{"compound": "CoNiSn₄", "space_group": "P4/mmm", "method": "r²SCAN", "intrinsic resistivity at 300 K [μΩ·cm]": 9}
{"compound": "Li₂AuAs", "space_group": "P6₃/mmc", "method": "PBEsol", "formation energy [eV atom⁻¹]": -0.6}
{"compound": "SrCaO2", "space_group": "P4/mmm", "system": "3 + 3 superlattice", "method": "r²SCAN", "ρ [g/cc]": 4.229, "mean nearest-neighbor separation [Å]": 2.421, "a [Å]": 3.546, "c lattice constant [Å]": 14.96, "mean Sr–neighbor distance (6 nearest neighbors) [Å]": 2.539, "mean Ca–neighbor distance (6 nearest neighbors) [Å]": 2.467}
{"compound": "ScAgAl", "space_group": "Amm2", "method": "HISS", "density of states within about 0.4 eV of the Fermi energy [states/eV per atom]": 0.468}
{"compound": "W2Cu", "space_group": "P-3m1", "method": "HISS+SOC", "lowest zone-centre optic mode frequency (negative when imaginary) [1/cm]": 75.06}
{"compound": "ScNiSn", "space_group": "F-43m", "method": "WC", "density of states within about 0.2 eV of the Fermi energy [states/eV per atom]": 1.070, "mean carrier speed at the Fermi energy [10⁵ m/s]": 2.838}
{"compound": "Rb₂Ag₂HfS₄", "space_group": "C222", "method": "HISS+SOC", "remark": "without LO-TO splitting", "highest optical phonon frequency at Γ [1/cm]": 382}
{"compound": "Ag₂CdZn₃Al₂S₈", "space_group": "P1", "method": "PBEsol", "mh* (harmonic average over directions) [m_e]": 0.604, "modulus of rigidity (Hill average) [GPa]": 25.21, "Young's modulus (Voigt–Reuss–Hill average) [GPa]": 67.85, "highest phonon frequency at q = 0 for the cell used in the calculation [1/cm]": 442.0, "ν_VRH": 0.346, "polycrystalline longitudinal sound velocity [km/s]": 5.040}
{"compound": "NbMo₃", "space_group": "Fm3̄m", "method": "HSE06", "lowest zone-centre optic mode frequency (negative when imaginary) [1/cm]": 224.1}
{"compound": "AlGaAsSb", "space_group": "Cc", "method": "r2SCAN-L", "computed band gap [eV]": 1.2}
{"compound": "CSi₁₁", "space_group": "Pmm2", "method": "HLE17", "computed lowest direct bandgap [eV]": 0.499}
{"compound": "BeZn₂Se₃", "space_group": "Imm2", "system": "at the lattice parameters of BeZn₂S₃", "method": "PBEsol", "computed band gap [eV]": 2.2}